DFT results

Q: What does ωB97X-D3(BJ) give for an intermediate in the gas-phase exchange of ligands between VCl₄ and AlI₃ to give VCl₃I and AlClI₂ (doublet, with both the old and the new bonds, off the path)?
A: The Al-Cl distance (bond that the reaction forms) is 2.28 Å and the Al-Cl Mayer bond order (bond that the reaction forms) is 0.65.